Compound	Symmetry	Case	Theory	Remark	Energy of formation [eV/atom]
Cd<sub>2</sub>Sn<sub>4</sub>S<sub>3</sub>Te<sub>3</sub>	Pm	-	DFT-LDA	doubtful: it includes the strain energy of another functional's geometry	-0.40
AuPt<sub>2</sub>Sr<sub>6</sub>	P-31m	-	PET-MAD-S 1.6 (machine-learned potential)	-	-0.66
ZrNi2	Fd-3m	-	RPA@r²SCAN	-	-0.41
In<sub>3</sub>Zn<sub>2</sub>MgBa<sub>6</sub>	Immm	-	DFT (PBEsol)	-	-0.28
Al<sub>4</sub>CuCo	C2/m	-	DFT-LDA	-	-0.25
Rh<sub>3</sub>Ir	Pm-3m	-	HSE06 hybrid DFT	-	-0.03
Pt<sub>4</sub>Zr<sub>4</sub>SiGe<sub>3</sub>	Pm	-	BLYP	doubtful: it includes the strain energy of another functional's geometry	-0.84
Al<sub>4</sub>Au<sub>2</sub>PtPdSr<sub>2</sub>	Amm2	-	DFT (PBEsol)	-	-0.75
VSr<sub>3</sub>N<sub>3</sub>	Cmcm	-	HSE06 hybrid DFT	-	-1.00
CaBa<sub>3</sub>Te<sub>2</sub>Se<sub>2</sub>	Ima2	-	DFT (PBEsol)	-	-1.86
Al<sub>5</sub>Ni<sub>3</sub>	Cmmm	-	r2SCAN meta-GGA	doubtful: it includes the strain energy of another functional's geometry	-0.45
Al<sub>4</sub>Ni<sub>2</sub>CuMn	P4/mmm	-	r2SCAN meta-GGA	-	-0.48
Cr2C	Pnnm	-	revTPSS	doubtful: it includes the strain energy of another functional's geometry	-0.12
InAg<sub>6</sub>Cu<sub>2</sub>	Immm	-	BLYP	doubtful: it includes the strain energy of another functional's geometry	0.13
Bi<sub>4</sub>Au<sub>4</sub>Ba	I4/m	-	PET-OMat-S (machine-learned potential)	-	-0.24
CuLa<sub>4</sub>O<sub>7</sub>	C2/m	-	WC	doubtful: it includes the strain energy of another functional's geometry	-3.10
Ca3Lu3As2PS3	Cm	-	DFT (PBEsol)	-	-1.77
Al<sub>3</sub>GaP<sub>3</sub>As	P3m1	-	DFT (PBEsol)	-	-0.48
Sn<sub>3</sub>TaS<sub>8</sub>	P-3m1	-	DFT-LDA	doubtful: it includes the strain energy of another functional's geometry	-0.66
NiReS4	Cmmm	-	r2SCAN meta-GGA	doubtful	-0.21
SnLi<sub>2</sub>Te<sub>3</sub>	Cm	Cm atomic arrangement	SevenNet-0 (machine-learned potential)	-	-0.55
Mn2Co3Zn	P-3m1	-	DFT (PBEsol)	-	0.00
Ba3OS2	P-3m1	P-3m1 order with 17% unlike pairs	SevenNet-l3i5 (machine-learned potential)	-	-2.17
Mn3Al2Si	Cmmm	-	HSE06 hybrid DFT	doubtful	-0.07
Ga2AlAs3	Cm	-	DFT (PBEsol)	-	-0.35
BiPt<sub>4</sub>Hf<sub>4</sub>Sb<sub>3</sub>	Fmm2	-	r²SCAN+rVV10	doubtful: it includes the strain energy of another functional's geometry	-0.68
AlGa<sub>5</sub>P<sub>4</sub>Sb<sub>2</sub>	Pmm2	-	r²SCAN+D3(BJ)	doubtful: it includes the strain energy of another functional's geometry	-0.39
Sc<sub>3</sub>Zn<sub>5</sub>	Cmmm	-	DFT (PBEsol)	-	-0.32
NiV	Pm-3m	-	r2SCAN meta-GGA	-	-0.05
CuIn3Sb2S2	P-4m2	-	SG4	-	-0.14
WNa<sub>3</sub>O<sub>4</sub>	I-42m	-	RPA@r²SCAN	doubtful: a missing or small moment may come from starting with too little spin, or none	-1.96
Ga<sub>2</sub>Rh<sub>2</sub>YMg	P-3m1	-	DFT-LDA	-	-0.75